Computed values

Buckingham (force field) predicts that rutile TiO2 (P42/mnm) (+1.5% uniaxial strain along [001], other dimensions held) has an energy relative to the unstrained cell of 3.078 meV/atom and a uniaxial stress, positive in tension of 6.407 GPa.

Stillinger-Weber (force field) predicts that wurtzite CdS (P63mc) (+1.5% biaxial strain in the (0001) plane) has an energy relative to the unstrained cell of 4.715 meV/atom and a mean in-plane stress, positive in tension of 1.985 GPa.